Calculations on BiInGa<sub>2</sub>S<sub>6</sub> (No. 15) with r2SCAN yield a distance between the nearest gallium and sulfur atoms of 2.27 Å, a distance between the nearest indium and sulfur atoms of 2.56 Å and a distance between the nearest bismuth and sulfur atoms of 2.71 Å.